| Formula | Space group | Case | Method | Remark | Local magnetic moment on the Ni atom in charge state +2, within its PAW sphere [Bohr magnetons] | Local magnetic moment on the Ni atom in charge state -2, within its PAW sphere [Bohr magnetons] | Local magnetic moment on the Ni atom in charge state -3, within its PAW sphere [Bohr magnetons] |
|---|---|---|---|---|---|---|---|
| ferroelectric LiNbO3 | R3c | Ni on Nb's site | DFT-r2SCAN | this charge state isn't settled | -0.05 | 0.90 | 1.64 |